Relaxed structures from a DFT study of BF3 adsorbed on fluorinated monoclinic ZrO2(-111), with 18.0 F per nm²

They can include metastable forms and reference structures, such as a clean host or a free molecule. Learned potentials proposed many of the starting structures, and made any amorphous part.

A slab (BF51O48Zr36), relaxed in r2SCAN+rVV10 with the first 48 atoms held:
136
Lattice="11.9703 0 0 -4.9808 11.1149 0 0 0 28" pbc="T T F"
F 9.416 1.998 5.005
F 3.769 5.708 5.004
F -1.879 9.416 5
F 6.556 1.361 5.582
F 0.907 5.067 5.582
F 7.224 8.771 5.582
F 2.499 2.95 5.812
F 8.819 6.657 5.812
F 3.168 10.36 5.813
F -0.054 2.424 5.918
F 6.268 6.127 5.92
F 0.618 9.832 5.919
F 1.662 0.015 6.116
F 7.983 3.722 6.116
F 2.332 7.427 6.116
F 10.669 0.321 6.457
F 5.018 4.027 6.457
F -0.633 7.733 6.457
Zr 9.733 2.516 6.792
Zr 4.082 6.221 6.792
Zr -1.568 9.925 6.79
O 4.276 0.652 6.855
O -1.375 4.358 6.854
O 4.945 8.062 6.856
Zr 6.382 0.217 7.083
Zr 0.731 3.923 7.081
Zr 7.05 7.628 7.082
Zr 3.832 2.529 7.253
Zr -1.818 6.235 7.253
Zr 4.502 9.94 7.253
F 8.421 0.907 7.529
F 2.77 4.612 7.528
F -2.88 8.319 7.529
Zr 0.495 0.382 7.725
Zr 6.815 4.087 7.724
Zr 1.165 7.793 7.724
F 1.828 2.098 7.913
F 8.149 5.802 7.914
F 2.499 9.507 7.915
O 5.924 2.207 7.965
O 0.273 5.912 7.965
O 6.593 9.617 7.966
O -0.662 2.122 8.224
O 5.658 5.827 8.225
O 0.008 9.533 8.225
O 8.57 3.279 8.473
O 2.92 6.984 8.473
O -2.73 10.69 8.473
O 3.851 2.963 9.214
O -1.797 6.667 9.203
O 4.523 10.381 9.193
O 6.652 0.246 9.519
O 1.022 3.959 9.547
O 7.329 7.649 9.516
O 0.226 0.294 9.842
O 6.539 3.995 9.844
O 0.9 7.694 9.841
Zr -0.114 5.732 10.145
Zr 6.234 9.431 10.123
Zr 5.552 2.027 10.159
O 4.253 0.46 10.325
Zr -0.275 2.375 10.347
O -1.405 4.167 10.289
Zr 6.043 6.07 10.338
O 4.917 7.876 10.291
Zr 0.386 9.774 10.329
Zr 8.607 3.54 10.547
Zr 2.972 7.259 10.511
O -1.579 9.141 10.549
Zr -2.697 10.942 10.543
O 9.736 1.739 10.582
O 4.067 5.443 10.569
Zr 8.427 0.182 10.743
Zr 2.801 3.856 10.779
Zr -2.864 7.581 10.768
O 1.789 1.904 11.05
O 8.104 5.61 11.027
O 2.453 9.316 11.03
O 7.33 1.963 11.365
O 1.681 5.669 11.41
O -3.99 9.361 11.366
O 4.467 2.918 11.745
O -1.154 6.625 11.711
O 5.136 10.328 11.671
O -0.211 2.721 12.404
O 6.084 6.378 12.388
O 0.407 9.995 12.397
O 2.619 0.014 12.63
O 3.288 7.453 12.639
O 8.972 3.792 12.662
F 0.136 0.148 12.931
O -3.254 7.406 12.906
O 3.073 11.098 12.891
O 2.407 3.695 12.982
F 6.489 3.831 12.971
Zr 1.511 1.798 13.149
Zr 7.826 5.537 13.128
F 0.826 7.5 13.124
Zr 2.166 9.237 13.14
F 6.214 8.708 13.343
F 5.625 1.248 13.363
F -0.017 5.094 13.545
Zr 2.08 5.741 13.56
Zr 5.146 10.784 13.616
Zr -1.205 7.1 13.723
Zr 7.645 1.98 13.803
Zr 4.543 3.366 13.751
Zr -3.713 9.432 13.766
O 9.766 1.565 13.94
O 4.098 5.293 13.871
O -1.639 9.005 14.018
Zr -1.387 3.425 14.12
Zr 4.936 7.13 14.123
Zr -0.738 10.803 14.086
F 3.367 1.734 14.263
F -2.392 5.553 14.425
F 3.972 9.252 14.398
F 6.64 5.88 14.749
F 0.388 2.247 14.763
F 1.041 9.665 14.755
F 2.734 7.158 14.92
F -2.998 10.966 14.926
F 8.492 3.415 15.009
F 6.484 10.371 15.047
F 6.025 2.869 15.053
F 7.597 0.778 15.281
F -0.197 6.913 15.346
F 8.088 8.263 15.26
F 1.764 4.773 15.39
F 3.688 3.574 15.797
F 4.508 0.172 15.889
F -1.048 3.926 15.903
F 5.248 7.617 15.906
B 2.693 4.331 16.557
F 3.252 5.431 17.057
F 1.979 3.526 17.327

A slab (BF51O48Zr36), relaxed in r2SCAN+rVV10 with the first 48 atoms held:
136
Lattice="11.9703 0 0 -4.9808 11.1149 0 0 0 28" pbc="T T F"
F 9.416 1.998 5.005
F 3.769 5.708 5.004
F -1.879 9.416 5
F 6.556 1.361 5.582
F 0.907 5.067 5.582
F 7.224 8.771 5.582
F 2.499 2.95 5.812
F 8.819 6.657 5.812
F 3.168 10.36 5.813
F -0.054 2.424 5.918
F 6.268 6.127 5.92
F 0.618 9.832 5.919
F 1.662 0.015 6.116
F 7.983 3.722 6.116
F 2.332 7.427 6.116
F 10.669 0.321 6.457
F 5.018 4.027 6.457
F -0.633 7.733 6.457
Zr 9.733 2.516 6.792
Zr 4.082 6.221 6.792
Zr -1.568 9.925 6.79
O 4.276 0.652 6.855
O -1.375 4.358 6.854
O 4.945 8.062 6.856
Zr 6.382 0.217 7.083
Zr 0.731 3.923 7.081
Zr 7.05 7.628 7.082
Zr 3.832 2.529 7.253
Zr -1.818 6.235 7.253
Zr 4.502 9.94 7.253
F 8.421 0.907 7.529
F 2.77 4.612 7.528
F -2.88 8.319 7.529
Zr 0.495 0.382 7.725
Zr 6.815 4.087 7.724
Zr 1.165 7.793 7.724
F 1.828 2.098 7.913
F 8.149 5.802 7.914
F 2.499 9.507 7.915
O 5.924 2.207 7.965
O 0.273 5.912 7.965
O 6.593 9.617 7.966
O -0.662 2.122 8.224
O 5.658 5.827 8.225
O 0.008 9.533 8.225
O 8.57 3.279 8.473
O 2.92 6.984 8.473
O -2.73 10.69 8.473
O 3.853 2.961 9.203
O -1.797 6.676 9.192
O 4.521 10.374 9.215
O 6.672 0.254 9.547
O 1.009 3.945 9.516
O 7.321 7.655 9.519
O 0.219 0.29 9.844
O 6.55 3.989 9.842
O 0.896 7.704 9.842
Zr 5.537 2.027 10.145
Zr -0.086 5.726 10.123
Zr 6.221 9.436 10.159
O 4.246 0.462 10.291
Zr -0.277 2.365 10.338
O -1.403 4.171 10.291
Zr 6.036 6.069 10.328
O 4.922 7.87 10.324
Zr 0.395 9.785 10.347
Zr 8.622 3.554 10.511
O 4.071 5.436 10.548
Zr 2.953 7.237 10.543
Zr -2.694 10.95 10.547
O 9.718 1.738 10.569
O -1.565 9.149 10.582
Zr -2.874 7.592 10.742
Zr 8.452 0.151 10.78
Zr 2.787 3.876 10.768
O 1.784 1.905 11.026
O 8.103 5.612 11.03
O 2.459 9.314 11.05
O 7.332 1.964 11.411
O 1.661 5.656 11.366
O -3.971 9.373 11.364
O 4.498 2.921 11.711
O -1.184 6.623 11.67
O 5.137 10.327 11.745
O -0.235 2.674 12.388
O 6.056 6.289 12.397
O 0.459 10.131 12.404
O 8.937 3.749 12.64
O 3.289 7.425 12.63
O 2.651 0.086 12.663
O 2.396 3.7 12.906
O -3.247 7.394 12.89
F 0.805 7.557 12.931
F 0.169 0.125 12.971
O 3.076 11.104 12.982
Zr 1.506 1.832 13.128
F 6.477 3.795 13.129
Zr 7.816 5.534 13.138
Zr 2.181 9.208 13.149
F -0.107 5.003 13.343
F 6.294 8.657 13.364
F 5.633 1.389 13.546
Zr 7.731 2.035 13.56
Zr -1.174 7.078 13.616
Zr 4.445 3.395 13.724
Zr 1.936 5.726 13.767
Zr -3.655 9.39 13.802
Zr 5.213 10.774 13.752
O 9.75 1.587 13.865
O -1.535 8.974 13.939
O 4.011 5.299 14.018
Zr -1.385 3.425 14.123
Zr 4.912 7.097 14.088
Zr -0.717 10.834 14.121
F 4.036 9.145 14.266
F 3.257 1.848 14.425
F -2.35 5.547 14.398
F 0.32 2.174 14.748
F 6.691 5.96 14.755
F 1.057 9.654 14.764
F 8.391 3.444 14.925
F 2.652 7.259 14.926
F 0.164 6.666 15.047
F -2.808 10.823 15.01
F 6.696 10.279 15.053
F 5.45 3.207 15.348
F 1.767 4.557 15.26
F 8.268 8.188 15.28
F 7.412 1.063 15.388
F 4.363 10.991 15.798
F 4.603 0.222 15.903
F -1.07 3.911 15.906
F 5.177 7.581 15.89
B 8.334 0.613 16.559
F 8.876 1.711 17.08
F 2.638 10.905 17.309

A slab (BF51O48Zr36), relaxed in r2SCAN+rVV10 with the first 48 atoms held:
136
Lattice="11.9703 0 0 -4.9808 11.1149 0 0 0 28" pbc="T T F"
F 9.416 1.998 5.005
F 3.769 5.708 5.004
F -1.879 9.416 5
F 6.556 1.361 5.582
F 0.907 5.067 5.582
F 7.224 8.771 5.582
F 2.499 2.95 5.812
F 8.819 6.657 5.812
F 3.168 10.36 5.813
F -0.054 2.424 5.918
F 6.268 6.127 5.92
F 0.618 9.832 5.919
F 1.662 0.015 6.116
F 7.983 3.722 6.116
F 2.332 7.427 6.116
F 10.669 0.321 6.457
F 5.018 4.027 6.457
F -0.633 7.733 6.457
Zr 9.733 2.516 6.792
Zr 4.082 6.221 6.792
Zr -1.568 9.925 6.79
O 4.276 0.652 6.855
O -1.375 4.358 6.854
O 4.945 8.062 6.856
Zr 6.382 0.217 7.083
Zr 0.731 3.923 7.081
Zr 7.05 7.628 7.082
Zr 3.832 2.529 7.253
Zr -1.818 6.235 7.253
Zr 4.502 9.94 7.253
F 8.421 0.907 7.529
F 2.77 4.612 7.528
F -2.88 8.319 7.529
Zr 0.495 0.382 7.725
Zr 6.815 4.087 7.724
Zr 1.165 7.793 7.724
F 1.828 2.098 7.913
F 8.149 5.802 7.914
F 2.499 9.507 7.915
O 5.924 2.207 7.965
O 0.273 5.912 7.965
O 6.593 9.617 7.966
O -0.662 2.122 8.224
O 5.658 5.827 8.225
O 0.008 9.533 8.225
O 8.57 3.279 8.473
O 2.92 6.984 8.473
O -2.73 10.69 8.473
O 3.856 2.959 9.198
O -1.798 6.675 9.193
O 4.522 10.378 9.216
O 6.674 0.251 9.542
O 1.001 3.942 9.505
O 7.32 7.661 9.52
O 0.22 0.29 9.844
O 6.548 3.987 9.84
O 0.895 7.702 9.839
Zr 5.554 2.016 10.126
Zr -0.092 5.726 10.123
Zr 6.215 9.439 10.16
O 4.252 0.463 10.299
Zr -0.28 2.362 10.338
O -1.405 4.17 10.307
Zr 6.036 6.072 10.329
O 4.916 7.87 10.315
Zr 0.395 9.778 10.338
Zr 8.616 3.549 10.524
Zr 2.955 7.234 10.543
Zr -2.695 10.951 10.545
O 9.723 1.74 10.567
O 4.074 5.432 10.556
O -1.572 9.151 10.563
Zr 2.769 3.88 10.745
Zr -2.874 7.599 10.741
Zr 8.452 0.161 10.794
O 1.784 1.906 11.027
O 8.103 5.617 11.019
O 2.464 9.309 11.041
O 7.338 1.96 11.405
O 1.661 5.652 11.352
O -3.972 9.378 11.368
O 4.477 2.919 11.681
O -1.176 6.633 11.675
O 5.128 10.325 11.751
O -0.225 2.672 12.392
O 6.065 6.345 12.392
O 0.43 10.051 12.392
O 3.294 7.416 12.649
O 2.661 0.091 12.665
O 8.931 3.769 12.661
O 2.413 3.701 12.889
F 6.487 3.841 12.912
O -3.238 7.404 12.884
F 0.17 0.129 12.959
F 0.836 7.515 12.957
O 3.047 11.104 12.975
Zr 1.516 1.834 13.136
Zr 7.826 5.558 13.123
Zr 2.183 9.21 13.13
F -0.096 4.995 13.349
F 5.595 1.292 13.368
F 6.276 8.672 13.378
Zr 7.654 2.053 13.63
Zr 4.507 3.364 13.629
Zr -1.153 7.066 13.625
O 9.712 1.579 13.829
Zr 1.96 5.688 13.783
Zr -3.663 9.391 13.805
Zr 5.204 10.777 13.757
O 4.067 5.237 14.024
O -1.547 8.953 13.968
Zr -1.394 3.405 14.107
Zr 4.913 7.085 14.097
Zr -0.716 10.806 14.105
F 4.008 9.16 14.304
F 3.303 1.885 14.426
F -2.351 5.553 14.404
F 0.31 2.135 14.745
F 6.675 5.881 14.745
F 1.041 9.605 14.749
F 5.901 2.986 15.02
F 8.459 3.39 14.976
F 2.752 7.146 14.984
F 6.717 10.3 15.045
F -2.787 10.833 15.007
F 0.194 6.647 15.059
F 1.779 4.508 15.262
F 8.23 8.178 15.272
F 7.424 0.915 15.365
F 4.471 11.054 15.846
F 4.662 0.269 15.858
F -1.045 3.904 15.885
F 5.267 7.617 15.872
B 8.274 0.401 16.57
F 2.626 10.491 17.084
F 8.57 1.458 17.316

A slab (BF51O48Zr36), relaxed in r2SCAN+rVV10 with the first 48 atoms held:
136
Lattice="11.9703 0 0 -4.9808 11.1149 0 0 0 28" pbc="T T F"
F 9.416 1.998 5.005
F 3.769 5.708 5.004
F -1.879 9.416 5
F 6.556 1.361 5.582
F 0.907 5.067 5.582
F 7.224 8.771 5.582
F 2.499 2.95 5.812
F 8.819 6.657 5.812
F 3.168 10.36 5.813
F -0.054 2.424 5.918
F 6.268 6.127 5.92
F 0.618 9.832 5.919
F 1.662 0.015 6.116
F 7.983 3.722 6.116
F 2.332 7.427 6.116
F 10.669 0.321 6.457
F 5.018 4.027 6.457
F -0.633 7.733 6.457
Zr 9.733 2.516 6.792
Zr 4.082 6.221 6.792
Zr -1.568 9.925 6.79
O 4.276 0.652 6.855
O -1.375 4.358 6.854
O 4.945 8.062 6.856
Zr 6.382 0.217 7.083
Zr 0.731 3.923 7.081
Zr 7.05 7.628 7.082
Zr 3.832 2.529 7.253
Zr -1.818 6.235 7.253
Zr 4.502 9.94 7.253
F 8.421 0.907 7.529
F 2.77 4.612 7.528
F -2.88 8.319 7.529
Zr 0.495 0.382 7.725
Zr 6.815 4.087 7.724
Zr 1.165 7.793 7.724
F 1.828 2.098 7.913
F 8.149 5.802 7.914
F 2.499 9.507 7.915
O 5.924 2.207 7.965
O 0.273 5.912 7.965
O 6.593 9.617 7.966
O -0.662 2.122 8.224
O 5.658 5.827 8.225
O 0.008 9.533 8.225
O 8.57 3.279 8.473
O 2.92 6.984 8.473
O -2.73 10.69 8.473
O 3.856 2.959 9.198
O -1.798 6.675 9.193
O 4.522 10.378 9.216
O 6.674 0.251 9.542
O 1.001 3.941 9.504
O 7.32 7.661 9.52
O 0.22 0.29 9.844
O 6.548 3.987 9.84
O 0.896 7.702 9.839
Zr 5.554 2.016 10.126
Zr -0.092 5.726 10.123
Zr 6.215 9.439 10.161
O 4.252 0.463 10.299
Zr -0.28 2.362 10.338
O -1.405 4.171 10.306
Zr 6.037 6.072 10.329
O 4.917 7.87 10.316
Zr 0.394 9.778 10.338
Zr 8.616 3.549 10.524
Zr 2.955 7.234 10.543
Zr -2.695 10.951 10.545
O 9.723 1.74 10.567
O 4.074 5.432 10.557
O -1.572 9.151 10.563
Zr 2.769 3.88 10.745
Zr -2.874 7.599 10.741
Zr 8.452 0.161 10.794
O 1.784 1.906 11.027
O 8.103 5.617 11.02
O 2.464 9.309 11.041
O 7.338 1.96 11.405
O 1.661 5.652 11.351
O -3.972 9.378 11.368
O 4.477 2.919 11.681
O -1.175 6.633 11.675
O 5.128 10.326 11.752
O -0.226 2.672 12.392
O 6.066 6.345 12.392
O 0.43 10.051 12.392
O 3.294 7.415 12.649
O 2.661 0.091 12.665
O 8.933 3.768 12.66
O 2.412 3.701 12.889
F 6.487 3.841 12.912
O -3.237 7.404 12.885
F 0.17 0.129 12.96
F 0.836 7.516 12.957
O 3.048 11.105 12.975
Zr 1.516 1.834 13.136
Zr 7.827 5.557 13.124
Zr 2.183 9.21 13.13
F -0.096 4.995 13.349
F 5.595 1.293 13.37
F 6.277 8.673 13.378
Zr 7.654 2.054 13.63
Zr 4.506 3.364 13.629
Zr -1.152 7.066 13.625
O 9.711 1.579 13.836
Zr 1.96 5.689 13.783
Zr -3.663 9.392 13.806
Zr 5.204 10.778 13.757
O 4.067 5.237 14.024
O -1.546 8.954 13.969
Zr -1.394 3.406 14.107
Zr 4.914 7.085 14.096
Zr -0.716 10.807 14.106
F 4.009 9.158 14.3
F 3.303 1.885 14.426
F -2.35 5.554 14.404
F 0.311 2.138 14.745
F 6.675 5.881 14.745
F 1.045 9.609 14.75
F 5.899 2.988 15.022
F 8.454 3.398 14.971
F 2.751 7.147 14.984
F 6.717 10.3 15.046
F -2.788 10.834 15.007
F 0.194 6.648 15.058
F 1.78 4.509 15.262
F 8.23 8.178 15.273
F 7.426 0.921 15.366
F 4.464 11.042 15.846
F 4.662 0.269 15.859
F -1.046 3.905 15.886
F 5.267 7.618 15.871
B 8.286 0.428 16.573
F 2.629 10.546 17.128
F 8.611 1.503 17.282

A slab (BF51O48Zr36), relaxed in r2SCAN+rVV10 with the first 48 atoms held:
136
Lattice="11.9703 0 0 -4.9808 11.1149 0 0 0 28" pbc="T T F"
F 9.416 1.998 5.005
F 3.769 5.708 5.004
F -1.879 9.416 5
F 6.556 1.361 5.582
F 0.907 5.067 5.582
F 7.224 8.771 5.582
F 2.499 2.95 5.812
F 8.819 6.657 5.812
F 3.168 10.36 5.813
F -0.054 2.424 5.918
F 6.268 6.127 5.92
F 0.618 9.832 5.919
F 1.662 0.015 6.116
F 7.983 3.722 6.116
F 2.332 7.427 6.116
F 10.669 0.321 6.457
F 5.018 4.027 6.457
F -0.633 7.733 6.457
Zr 9.733 2.516 6.792
Zr 4.082 6.221 6.792
Zr -1.568 9.925 6.79
O 4.276 0.652 6.855
O -1.375 4.358 6.854
O 4.945 8.062 6.856
Zr 6.382 0.217 7.083
Zr 0.731 3.923 7.081
Zr 7.05 7.628 7.082
Zr 3.832 2.529 7.253
Zr -1.818 6.235 7.253
Zr 4.502 9.94 7.253
F 8.421 0.907 7.529
F 2.77 4.612 7.528
F -2.88 8.319 7.529
Zr 0.495 0.382 7.725
Zr 6.815 4.087 7.724
Zr 1.165 7.793 7.724
F 1.828 2.098 7.913
F 8.149 5.802 7.914
F 2.499 9.507 7.915
O 5.924 2.207 7.965
O 0.273 5.912 7.965
O 6.593 9.617 7.966
O -0.662 2.122 8.224
O 5.658 5.827 8.225
O 0.008 9.533 8.225
O 8.57 3.279 8.473
O 2.92 6.984 8.473
O -2.73 10.69 8.473
O 3.853 2.964 9.197
O -1.8 6.672 9.196
O 4.522 10.374 9.207
O 6.662 0.242 9.522
O 1.004 3.944 9.507
O 7.322 7.655 9.516
O 0.223 0.289 9.841
O 6.545 3.992 9.839
O 0.894 7.701 9.838
Zr 5.558 2.02 10.127
Zr -0.093 5.723 10.122
Zr 6.224 9.433 10.136
O 4.251 0.463 10.307
Zr -0.284 2.363 10.335
O -1.401 4.166 10.302
Zr 6.036 6.067 10.335
O 4.921 7.873 10.325
Zr 0.387 9.774 10.336
Zr 8.607 3.542 10.543
Zr 2.954 7.239 10.541
Zr -2.693 10.951 10.544
O 9.722 1.737 10.567
O 4.07 5.439 10.555
O -1.577 9.148 10.565
Zr 2.77 3.883 10.744
Zr -2.878 7.587 10.747
Zr 8.426 0.178 10.767
O 1.78 1.911 11.031
O 8.093 5.614 11.034
O 2.457 9.312 11.037
O 7.323 1.958 11.378
O 1.665 5.659 11.357
O -3.975 9.369 11.368
O 4.478 2.939 11.678
O -1.173 6.633 11.678
O 5.146 10.349 11.713
O -0.25 2.639 12.401
O 6.055 6.31 12.407
O 0.424 10.044 12.398
O 2.662 0.087 12.661
O 8.992 3.801 12.654
O 3.317 7.449 12.657
F 0.178 0.122 12.941
O 2.404 3.703 12.899
O -3.247 7.39 12.892
O 3.07 11.1 12.926
F 6.503 3.802 12.976
F 0.845 7.511 12.961
Zr 1.513 1.827 13.139
Zr 7.828 5.525 13.148
Zr 2.175 9.223 13.133
F 6.246 8.665 13.337
F 5.542 1.29 13.353
F -0.093 4.987 13.36
Zr 4.491 3.367 13.627
Zr -1.155 7.06 13.624
Zr 5.19 10.776 13.664
Zr 7.593 1.972 13.789
Zr 1.953 5.687 13.796
Zr -3.681 9.381 13.784
O 9.703 1.542 14
O 4.059 5.245 14.035
O -1.569 8.947 13.975
Zr -1.413 3.388 14.093
Zr 4.909 7.088 14.09
Zr -0.736 10.798 14.11
F 3.994 9.224 14.341
F 3.291 1.881 14.431
F -2.353 5.577 14.435
F 0.338 2.161 14.752
F 6.66 5.911 14.766
F 1.021 9.591 14.752
F 8.393 3.455 14.966
F 2.764 7.157 14.987
F 6.656 10.298 15.008
F -2.837 10.837 14.987
F 5.817 2.964 15.073
F 0.2 6.651 15.06
F 7.359 0.852 15.294
F 1.782 4.525 15.287
F 8.177 8.197 15.272
F 4.593 0.213 15.888
F -1.086 3.891 15.883
F 5.258 7.722 15.865
F 4.568 10.815 16.301
F 3.043 9.288 17.013
B 4.188 9.887 17.19
F 4.939 9.674 18.229
